DFT results

Zr8Au (I4/mmm, No. 139) | DFT (PBEsol) (remark: without LO-TO splitting) | top zone-centre optical mode: 193 cm^-1
Zr2N2O (C2/m, No. 12), neutral V_{Zr} (5-fold site), 30-atom cell, from the pure elements | DFT (PBEsol) | formation energy: 10.19 eV
RbCrSe2 (R3m), neutral Cu interstitial, 28-atom cell | r2SCAN meta-GGA | largest displacement of a host atom: 0.147 Å
Y2TeS (P63/mmc), (11-20) surface, 4.0 Å film | r2SCAN meta-GGA | density of electronic states g(E) within roughly 0.2 eV on either side of the Fermi level: 0.748 states/eV per atom
Zn4Al (R-3m), (10-11) surface, 9.6 Å film | MACE-MPA-0 (machine-learned potential) | specific surface energy: 0.68 J m⁻²
Tl2HfSe3 (P21/m), (010) surface, 5.9 Å film | BLYP | CBM depth below vacuum: 3.50 eV
L12 Pt3Sn, Y_{Sn}, 1 in 8 | r2SCAN meta-GGA | ΔE_sub: -2.59 eV
YAlCO (R-3m), (11-20) surface, 3.4 Å film | r2SCAN+D3(BJ)-ATM | theoretical smallest direct gap: 1.634 eV
L12 Pt3Ag, Ca_{Ag}, 1 in 8 | DFT (PBEsol) | density of electronic states g(E) within roughly 0.4 eV on either side of the Fermi level: 0.862 states/eV per atom
MgLu2TiO6 (P21/c, No. 14), neutral Li_{i}, 40-atom cell, from the pure elements | AM05 (remark: doubtful: it includes the strain energy of another functional's geometry) | formation energy: 1.47 eV
SrPtPdO6 (11-20) surface (P312, No. 149), 10.4 Å film | DFT (PBEsol) | density of electronic states g(E) within roughly 0.2 eV on either side of the Fermi level: 0.944 states/eV per atom
SrCa3Ir2Rh6 (R3m, No. 160) | r2SCAN meta-GGA | mass density: 9.265 g/cm3 | mean NN distance: 2.786 Å | unit-cell edge length a: 5.397 Å | lattice parameter c: 25.78 Å | mean interatomic distance between calcium and its 16 nearest neighbouring atoms: 3.165 Å | mean interatomic distance between strontium and its 16 nearest neighbouring atoms: 3.199 Å
Zn5SSe2Te2 (I-4m2), Al substituting for Zn (next to 4 Te), 1 in 15 | r2SCAN meta-GGA | ΔE_sub: 1.58 eV
Sr3MgIn (001) surface (Cmcm, No. 63), 8.7 Å film | HISS (remark: doubtful: it includes the strain energy of another functional's geometry) | specific surface energy: 0.50 J m⁻²
MoCu3RuNi3 (Pmm2) | DFT (PBEsol) | mean atomic volume: 11.8 Å³/atom
Li12As2BiP (Imm2, No. 44) | r2SCAN meta-GGA | enthalpy of formation: -0.77 eV atom⁻¹
CaBiBS4 (P-1), neutral Ca interstitial, 28-atom cell, from the pure elements | SevenNet-0+D3(BJ) (machine-learned potential) | formation energy: -2.14 eV
NiAg2Cu4 (100) surface (I4mm, No. 107), 5.5 Å film | r2SCAN+rVV10 | density of electronic states g(E) within roughly 0.2 eV on either side of the Fermi level: 0.497 states/eV per atom
CeCu2Si2 (100) surface (I4/mmm, No. 139), 8.1 Å film | MS-PBEl | workfunction: 3.78 eV
La8As3Se5 (R-3m, No. 166), neutral V_{La} (next to 2 As and 4 Se), 32-atom cell | r2SCAN meta-GGA | average nearest-neighbor outward relaxation at the defect site: 0.057 Å | largest displacement of a host atom: 0.070 Å
H2Cu3O2F4 (P21/c), S substituting for O, 1 in 8 | r2SCAN meta-GGA (remark: not the ground state) | unit-cell edge length a: 5.577 Å | b: 4.825 Å | lattice parameter c: 9.976 Å | average nearest-neighbor distance at the doped site: 1.386 Å | ΔV/V (per-atom volumes): 3.023 %
YSc3In2N6 (P3m1, No. 156), O_{N} (site 1 of 6), 1 in 24 | DFT-LDA (remark: doubtful: it includes the strain energy of another functional's geometry) | ΔE_sub: -3.05 eV
Ba4Hg2AsP3 (Cm, No. 8) | MACE-MPA-0 (machine-learned potential) | enthalpy of formation: -0.81 eV atom⁻¹
MgCdS2 (010) surface (Cm, No. 8), 10.2 Å film | r2SCAN meta-GGA | specific surface energy: 0.57 J m⁻²
ScTe2 (100) surface (Immm, No. 71), 11.7 Å film | BEEF-vdW | workfunction: 4.93 eV
Pt5S3Se6Te (P3m1, No. 156), neutral V_{Se} (site 5 of 6), 45-atom cell, from the pure elements | SOGGA11 (remark: doubtful: it includes the strain energy of another functional's geometry) | formation energy: 1.24 eV
SrCa2Ga (110) surface (P4/mmm, No. 123), 10.6 Å film | r2SCAN meta-GGA | workfunction: 2.73 eV
Sn3Ge2Se10 (P-1, No. 2) | r2SCAN+D3(BJ) | unit-cell edge length a: 3.738 Å | b: 7.225 Å | lattice parameter c: 14.35 Å
SrPb2Ti3O9 (Pm, No. 6), Nb_{Ti} (site 2 of 3), 1 in 6 | PET-OMAD-S (machine-learned potential) | ΔE_sub: 1.42 eV
YbPdIr (Imma, No. 74) | SevenNet-l3i5 (machine-learned potential) | mean atomic volume: 18.2 Å³/atom
Mo15Co (Pm-3m) | r2SCAN meta-GGA | unit-cell edge length a: 6.272 Å
magnesium germanide (P4/nmm, No. 129), Pb_{Mg} (12-fold site), 1 in 16 | r2SCAN meta-GGA | unit-cell edge length a: 4.248 Å | lattice parameter c: 6.954 Å | doped-site bond distance d_avg, averaged over the 12 nearest neighbours: 3.108 Å | ΔV/V (per-atom volumes): 2.845 %